Computed values

ωB97M-V (Psi4, basis: jun-cc-pV(Q+d)Z) predicts that the insertion of SiCl(NH2) into H3Si-I has a precursor complex binding energy of 12.83 kJ mol⁻¹, a barrier to insertion of 56.14 kJ mol⁻¹ and a ΔEr of -113.48 kJ mol⁻¹. PET-OMATPES (a learned potential) predicts that the Co Σ17(530) grain boundary (structure II) co-doped with interstitial B (site 1) and interstitial S (site 2) has a ΔE_seg per defect of -2.04 eV, a grain boundary excess energy of -0.325 J m-2 and a volume expansion per unit boundary area of 0.525 angstrom. r2SCAN (CP2K, on a learned potential's structure) predicts that Si migration along the Si²⁺–O–Si⁴⁺ path at the Si(001)/SiO₂ interface (model A, across-type path 19, Si–O–Si angle 144°) has a ΔEf referenced to the same atom in the Si crystal of 4.03 eV and an energy after the jump minus energy before of 0.0605 eV. HSE06 (CP2K, on a learned potential's structure, spin orbit: False) gives the P diffusion hop via O-Sn-O, with Sn on the Si⁴⁺ site, in SiO₂/Si(001) interface model A (around site 20, ∠Si-O-Si = 144° and 132°) an energy after the jump minus energy before of -1.32 eV and a migration energy of 0.388 eV. PET-MAD (a learned potential) gives Pb hopping along Si⁰-C(for Si¹⁺)-NH(for O) at a Si(110)/SiO2 interface, model A (entry 46: Si-Si 2.36 Å, Si-O-Si 146°) at +1.4% strain an energy after the jump minus energy before of -2.35 eV and a migration energy of 1.09 eV. BEEF-vdW (Quantum ESPRESSO) gives the +1.5%-strained Mo(1 ML)/Pd(111) surface with adsorbed oxygen an oxygen adsorption energy (θ = 1/4 ML) of -4.25 eV, an E_ads(O) from 1/4 to 1/2 ML of -4.19 eV, a differential O chemisorption energy (1/2 → 1 ML) of -3.72 eV, a work function at 1/4 ML relative to the clean surface of -0.16 eV and a vertical vibrational frequency of oxygen at a coverage of 1/4 monolayer of 463 cm-1. PET-MAD (a learned potential) predicts that Si(111)/SiO₂ interface model A with P migrating along the 159° Si3+–O–Si4+ linkage across site 40 has an energy after the jump minus energy before of 0.344 eV and a migration energy of 1.33 eV. r2SCAN (our DFT code) gives oxygen on a monolayer of Re on Os on Pd(111) at -2% strain an oxygen adsorption energy (θ = 1/4 ML) of -3.54 eV, an E_ads(O) from 1/4 to 1/2 ML of -3.56 eV, a differential O chemisorption energy (1/2 → 1 ML) of -3.26 eV and a vertical vibrational frequency of oxygen at a coverage of 1/4 monolayer of 555 cm-1. DFT (r2SCAN) gives the Cu Σ5(310) grain boundary (structure 2) with O at interstitial site 2 and S substituted at the tight site a ΔE_seg per defect of -1.21 eV, a grain boundary excess energy of -0.647 J m-2 and a volume expansion per unit boundary area of 1.51 angstrom. PET-MAD (a learned potential) gives O* on the Ru monolayer of Ru/Os/Pd(111) with +4% applied strain an oxygen adsorption energy (θ = 1/4 ML) of -3.81 eV, an E_ads(O) from 1/4 to 1/2 ML of -3.39 eV, a differential O chemisorption energy (1/2 → 1 ML) of -2.68 eV and a vertical vibrational frequency of oxygen at a coverage of 1/4 monolayer of 452 cm-1. r2SCAN (VASP, relaxed) gives P_Ge at the a-Ti₀.₅₀(Si,Ge)0.50/Si₀.₅Ge₀.₅ interface (layer 1, site 4, neighbors: 1 Ti + 1 Ge + 2 Si, sample 15) a segregation energy relative to the bulk of -0.866 eV, a ΔΦBn of -0.427 eV and a ΔV (doped − undoped) of -2.88 Å3. r2SCAN (our DFT code, on a learned potential's structure) gives a Σ3(112) grain boundary in Mo with O for its roomy atom and O for its tight atom a specific resistance γR of 1.390 fΩ m². r2SCAN (VASP, on a learned potential's structure, spin orbit: False) predicts that Si migration along Ge–O–Si²⁺ at the Si(001)/SiO₂ interface under +2.0% strain (Ge substituting for another Si²⁺, model A, crossing 10, ∠Si–O–Si = 139°) has an energy after the jump minus energy before of 0.915 eV and a migration energy of 2.13 eV. OrbMol (a learned potential, on PBE0 structures) gives the reaction in which SiH₂ inserts into the bond between H₃C and SiH₃ a barrier to insertion of 36.41 kJ mol⁻¹ and a singlet–triplet gap of the inserting species of 95.86 kJ mol⁻¹. PET-MAD (a learned potential) gives Pb hopping along Si⁰-C(for Si¹⁺)-CH2(for O) at a Si(110)/SiO2 interface, model A (entry 46: Si-Si 2.36 Å, Si-O-Si 146°) at +1.4% strain an energy after the jump minus energy before of -0.075 eV and a migration energy of 1.41 eV. CCSD(T) (Psi4, basis: jun-cc-pV(T+d)Z, threshold: 0.0001) predicts that the reaction of HF and CH3OH with F3Si-OH has an activation energy Ea of -0.308 eV and an energy of reaction of -0.275 eV.